1. tetragonal O15Pb5Ti4Zr (211) (P4): r²SCAN+rVV10 surface energy 1.28 J/m²